First-principles data

amorphous TiO2 with 4.1 OH per nm², reaction C5H7O2* + H2O → Hacac + OH* at a full inhibitor layer of acetylacetone (enol) (bound by Hacac + OH* → C5H7O2* + H2O; 2.0 per nm²), 1.46 nm² cell by r2SCAN+rVV10 (remark: one patch of a glass that a learned potential made) => newly formed O-Ti bond length in the product 1.83 Å